Simulation summary

UNi₄Cu [#216] / r2SCAN / largest atomic moment: 1.43 μB / magnetisation: 0.12 T / size of the spin polarisation at Fermi level: 62 %
trivanadium heptoxide [#139] / r2SCAN (remark: the magnetic order is undecided) / largest atomic moment: 0.82 μB / magnetisation: 0.10 T / size of the spin polarisation at Fermi level: 89 % / lead of parallel spins over the best other order: 1 meV per magnetic atom
Ti3MnCo4 [R-3m] / r2SCAN / largest atomic moment: 3.52 μB / magnetisation: 0.77 T / size of the spin polarisation at Fermi level: 65 % / lead of parallel spins over the best other order: 45 meV per magnetic atom
Fe₅IrSi₂ [#115] / r2SCAN / largest atomic moment: 2.82 μB / magnetisation: 1.46 T / size of the spin polarisation at Fermi level: 26 % / lead of parallel spins over the best other order: 53 meV per magnetic atom